Calculated properties

Q: What does HISS give for a L10 NbIr(101) slab (11.4 Å film) (remark: doubtful: the cells may differ in a second way, such as a distortion that only some of them made, so their differences needn't come from the stated change)?
A: The electron work function is 4.42 eV.

Task: estimate the HSE result for the (110) surface of fluorite-type PtSn2 (space group Fm-3m) (11.4 Å film) (remark: doubtful: it includes the strain energy of another functional's geometry).
Answer: surface formation energy 0.68 J/m²

Task: estimate the GGA-PBEsol result for a neutral Si-on-Ge antisite (site 1 of 4) in GeSiC (space group P1) (48-atom cell, from the pure elements).
Answer: formation energy E_f -0.22 eV

Task: estimate the DD-r2SCANH result for a sulfur dopant on a chlorine site (site 1 of 2) in tetragonal Rb4Cl3Br (space group I4/mmm) (1 in 15).
Answer: calculated energy gap between occupied and unoccupied states 4.812 eV and net magnetic moment of the simulation cell (spin only) 1 μ_B